wurtzite AlN [P6_3mc], Ni-on-Al substitution (NiAl), charge -1, spin 1, about Cs symmetry, nucleus: Al with 4 N at 1.86 to 1.90 Å, 3.04 Å from the atom with the most spin by DD-PBE0 on HSE06 geometries (remark: the isotropic part lacks core polarization) => a_iso(²⁷Al) 3.07 MHz, b(²⁷Al) = (A_∥ − A_iso)/2 0.69 MHz